Calculated properties

Formula & System & Theory & Remark & Co 2p3/2 core-level shift with respect to the substrate line [eV] \\
\hline
bare Co(0001) surface & surface Co atom (bonded to 9 Co, and to Ru of the adsorbate; level with the adsorbate-free surface's top heavy atom; one of 3 alike) beside intact adsorbed RuCp2, adsorbate coverage of 1.19 per nm² & RPBE ΔSCF on r2SCAN+rVV10 geometries & its lab check passed, but had no case like this; partly dissociated, with a bond stretched by over 18%; at best metastable, as a reacted form is lower; about the mean of a spin-split line & -0.04 \\
clean CoSi$_{2}$(111) surface with Si–Co–Si trilayer termination & surface Co atom (bonded to H and 7 Si, and to C of the adsorbate; 0.4 Å below the adsorbate-free surface's top heavy atom) beside reacted InMe3 (split into CH3In (on Co and Si), CH3 (on Co and Si) and CH3 (on Si)), adsorbate coverage of 0.91 per nm² & PBEsol ΔSCF on r2SCAN+rVV10 geometries & its lab check passed, but had no case like this; other products may be lower & -0.14 \\